Formula  Symmetry  Case  Method  Remark  Result
orthorhombic Ba2Ag3Ga  #25  -  HSE12  -  electronic DOS in a window of about ±0.2 eV centered on the Fermi energy 0.444 states/eV per atom
orthorhombic LaCu4Ga  #65  -  LDA  -  electronic DOS in a window of about ±0.2 eV centered on the Fermi energy 0.482 states/eV per atom
hexagonal PtNi5  #187  -  HSE06  doubtful: the cell isn't fully relaxed  electronic DOS in a window of about ±0.2 eV centered on the Fermi energy 0.576 states/eV per atom; spin polarization around the Fermi energy -56.93 %; largest local spin magnetic moment μ_spin 1.177 μB
ZrTiP2O  C2/m  -  MVS  -  electronic DOS in a window of about ±0.2 eV centered on the Fermi energy 0.160 states/eV per atom
cubic NbZrMo4  #216  -  EV93  -  electronic DOS in a window of about ±0.2 eV centered on the Fermi energy 0.689 states/eV per atom
hexagonal ZrPtAl  #189  -  PBEsol  -  electronic DOS in a window of about ±0.2 eV centered on the Fermi energy 0.448 states/eV per atom
tetragonal VMoN  #129  -  HSE06  -  electronic DOS in a window of about ±0.2 eV centered on the Fermi energy 0.372 states/eV per atom
tetragonal Rb2NbF4  #139  -  PBEsol  -  electronic DOS in a window of about ±0.2 eV centered on the Fermi energy 0.748 states/eV per atom
Ta2ZrTiN4  Cmmm  on the lattice of Hf2ZrTiN4  r²SCAN-L  doubtful: the k-mesh, or the interpolation on it, may be too coarse  electronic DOS in a window of about ±0.2 eV centered on the Fermi energy 0.424 states/eV per atom
Ti2W2GeSi  P4mm  -  LDA  -  electronic DOS in a window of about ±0.2 eV centered on the Fermi energy 0.664 states/eV per atom
tetragonal CdCuGe2P4  #82  -  LDA  -  electronic DOS in a window of about ±0.2 eV centered on the Fermi energy 0.476 states/eV per atom
trigonal Sn2SSeTe2  #156  biaxial ε_∥ = +2%, (0001) plane  optB86b-vdW  -  electronic DOS in a window of about ±0.2 eV centered on the Fermi energy 0.357 states/eV per atom
orthorhombic MnPd5  #65  -  MVS  -  electronic DOS in a window of about ±0.2 eV centered on the Fermi energy 0.865 states/eV per atom; spin polarization around the Fermi energy -25.14 %; largest local spin magnetic moment μ_spin 4.170 μB
monoclinic NbTiCN  #10  in the VTiCN lattice  HISS  -  electronic DOS in a window of about ±0.2 eV centered on the Fermi energy 0.220 states/eV per atom
rhombohedral Sn2PbSi  #160  -  r²SCAN+rVV10  -  electronic DOS in a window of about ±0.2 eV centered on the Fermi energy 0.139 states/eV per atom
orthorhombic Nb2PdSi2  #71  -1.5% uniaxial deformation along [100]  HSE12s  -  electronic DOS in a window of about ±0.2 eV centered on the Fermi energy 0.239 states/eV per atom; strain energy 2.822 meV atom⁻¹; uniaxial normal stress (compression negative) -3.861 GPa